First-principles data

DFT (PBEsol) run on RuSi [Fm-3m] finished: volume = 14.2 Å³ per atom
optB88-vdW run on PbMn2F6 [P-31m], spins alternating (11-20) planes finished: magnetic moment = 0.00 μB per atom